DFT results

formula  case  functional  remark  result
α-cristobalite SiO2(101) with 4.9 single Si-OH groups per nm²  reaction O-ZnMe* + H → O-Zn* + CH4 (ligand's removal by a hydrogen atom; following O-H* + ZnMe2 → O-ZnMe* + CH4; the grafted Zn is bonded to one O of the surface), in-plane supercell area 1.63 nm²  rev-vdW-DF2//r2SCAN+rVV10  not checked against measurements  precursor-state adsorption energy before reaction (negative = bound) -0.03 eV; reaction energy from separated reactants to separated products -1.58 eV; reaction energy to the adsorbed product state, referenced to the separated reactants, before desorption -1.69 eV; desorption energy of the gas-phase product 0.11 eV
Ge(110) whose top-layer Ge atoms each carry one H  etch step Cl2(g) → Cl (on a further Ge) + Cl (on the site's own Ge and its neighbour Ge), with the surface's Ge-Ge and Ge-Ge parted (the first reaction of Cl2 near the Ge-Ge back bond of (*Ge)(*GeH)2GeCl), 1.36 nm² slab cell  RPBE//r2SCAN+rVV10  not checked against measurements  adsorption energy of the unreacted molecule (negative = exothermic) 0.10 eV; E(product) − E(separated reactants) -0.17 eV
clean monoclinic HfO2(001) surface  etch step Cl2(g) → Cl (on 1 Hf and 1 O) + Cl (on 2 Hf), with the surface's Hf-O formed, and Hf-O parted (Cl2 breaking its Cl-Cl bond), 1.06 nm² slab cell  RPBE//r2SCAN+rVV10  not checked against measurements; the surface is metastable, as it has a lower form  adsorption energy of the unreacted molecule (negative = exothermic) -0.11 eV; E(product) − E(separated reactants) -0.59 eV
slab of Si(110) whose top-layer atoms are each capped with one H  etch step (*Si)(*SiH)2Si(OCH3) + H2O(g) → (*Si)(*SiH)Si(OCH3)(OH) + *SiH2 (H2O breaking the Si-Si chain bond), A_cell = 1.25 nm²  rev-vdW-DF2//r2SCAN+rVV10  not checked against measurements  adsorption energy of the pre-reaction complex (negative if exothermic) -0.19 eV; E(product) − E(separated reactants) 0.37 eV; net energy change from non-interacting reactants to product at the preferred site among those tested 0.29 eV
amorphous Si3N4 with 4.3 NH2 and 4.3 NH per nm²  etch step (*N)2SiF2 + HCl(g) → (*N)SiClF2 + *NH (HCl breaking the Si-N back bond; once the site has reacted with 1 HF), at the Si that starts bonded to F at 1.59, F at 1.61, N at 1.73 and N at 1.75 Å, whose 1.73 Å bond breaks, 1.16 nm² cell  rev-vdW-DF2//r2SCAN+rVV10  not checked against measurements; a proton is already shared or passed in the adsorbed state; one patch of a glass that a learned potential made; one site of one small amorphous model; the surface is metastable, as it has a lower form  adsorption energy of the pre-reaction complex (negative if exothermic) -0.87 eV